r2SCAN with HSE06's shift predicts that a-Ge30As10Te60 (remark: a learned potential made the glass; this method failed a lab check: Tauc gap, between like materials) has a calculated E_Tauc of 0.578 eV.

DFT-r2SCAN gives amorphous 56Al2O3·28Sc2O3·16La2O3 (remark: a learned potential made the glass) a static dielectric constant of 15.4.

r2SCAN with HSE06's shift gives a-Ge25Te75 (remark: a learned potential made the glass) a n at 1550 nm of 4.587.

r2SCAN+rVV10 predicts that amorphous 61.5Bi2O3·22Nb2O5·16.5TiO2 (remark: a learned potential made the glass) has a density (d) of 7.266 g/cm3, an E-modulus of 50.5 GPa, a ⟨CN_cation⟩ of 5.38, a mean bond length of 2.181 angstrom and a formation energy per atom of -1.99 eV/atom.

r2SCAN+rVV10 gives amorphous 80Al2O3·20P2O5 (remark: a learned potential made the glass) a density (d) of 2.854 g/cm3, an E-modulus of 109 GPa, a ⟨CN_cation⟩ of 4.37, a mean bond length of 1.746 angstrom and a formation energy per atom of -3.03 eV/atom.

r2SCAN+rVV10 predicts that amorphous Ta72W20Ti8 oxide (remark: a learned potential made the glass) has a density (d) of 6.880 g/cm3, an E-modulus of 83.3 GPa, a ⟨CN_cation⟩ of 5.51, a mean bond length of 1.928 angstrom and a formation energy per atom of -2.86 eV/atom.

r2SCAN with HSE06's shift gives amorphous 49.4ZrO2·12.4La2O3·22.5SiO2·15.7HfO2 (remark: a learned potential made the glass) a calculated E_Tauc of 5.29 eV and a n at 633 nm of 2.023.

DFT-r2SCAN gives a-Hf0.55Al0.25Si0.2O1.184N0.461 (remark: a learned potential made the glass) a static dielectric constant of 15.4.

r2SCAN+rVV10 predicts that a-Ge32Sb33S35 (remark: a learned potential made the glass) has a density (d) of 4.581 g/cm3, an E-modulus of 32.1 GPa, a mean coordination number (MCN) of 2.99, a mean bond length of 2.531 angstrom and a formation energy per atom of -0.0550 eV/atom.

r2SCAN+rVV10 predicts that amorphous 62HfO2·31GeO2·7SiO2 (remark: a learned potential made the glass) has a density (d) of 7.242 g/cm3, an E-modulus of 117 GPa, a ⟨CN_cation⟩ of 5.62, a mean bond length of 2.009 angstrom and a formation energy per atom of -3.03 eV/atom.

DFT-r2SCAN predicts that amorphous Ta74Ti26 oxide (remark: a learned potential made the glass) has a static dielectric constant of 21.6.

r2SCAN with HSE06's shift predicts that a-Al0.43Ba0.39Si0.18O0.787N0.405 (remark: a learned potential made the glass) has a calculated E_Tauc of 3.65 eV and a n at 633 nm of 1.879.

r2SCAN with HSE06's shift predicts that amorphous Ge31Te28Se22S19 (remark: a learned potential made the glass; this method failed a lab check: Tauc gap, between like materials) has a calculated E_Tauc of 0.937 eV.

r2SCAN with HSE06's shift predicts that a-Si81C5N7H7 (at.%, 2.258 g/cm3) (remark: a learned potential made the glass; this method failed a lab check: refractive index) has a n at 633 nm of 3.906.

r2SCAN+rVV10 predicts that amorphous 25.8Y2O3·47.8ZrO2·26.4HfO2 (remark: a learned potential made the glass) has a density (d) of 6.184 g/cm3, an E-modulus of 125 GPa, a ⟨CN_cation⟩ of 6.45, a mean bond length of 2.203 angstrom and a formation energy per atom of -3.76 eV/atom.

r2SCAN+rVV10 predicts that amorphous 28.6Al2O3·49.6HfO2·21.8La2O3 (remark: a learned potential made the glass) has a density (d) of 6.419 g/cm3, an E-modulus of 114 GPa, a ⟨CN_cation⟩ of 5.82, a mean bond length of 2.160 angstrom and a formation energy per atom of -3.57 eV/atom.